[r2SCAN+rVV10] C13H16N2O2S (space group P-1): shortest H–N bond length = 1.02 Å, shortest C–H bond length = 1.08 Å, shortest C–O bond length = 1.23 Å, shortest C–N bond length = 1.35 Å, nearest-neighbour spacing d(C–C) = 1.38 Å, shortest C–S bond length = 1.67 Å
[DFT-r2SCAN] TiPdAuAl (space group F-43m): optical reflectivity R at 450 nm = 41 %, optical reflectivity R at 550 nm = 41 %, optical reflectivity R at 633 nm = 41 %, optical reflectivity R at 650 nm = 41 %
[r2SCAN+rVV10] Sr8AuAs5 (space group I-4): average Sr Bader charge = 1.38 e, average Au Bader charge = -1.09 e, average As Bader charge = -1.99 e
[DFT-r2SCAN] Li4MgPt2Zn (space group P-4m2): real relative permittivity (n² − k²) at 633 nm = -14, imaginary part of the dielectric constant at a wavelength of 633 nm = 12